First-principles data

Task: estimate the r²SCAN+D4 result for C26H26O2N10S14 (P-1, #2).
Answer: calculated Eg 0.71 eV

Measurements on HfOs (Pm-3m) find a formation enthalpy of -93.4 kJ/mol.
Q: What does SCAN give for B2 HfOs?
A: The formation energy is -0.82 eV atom⁻¹.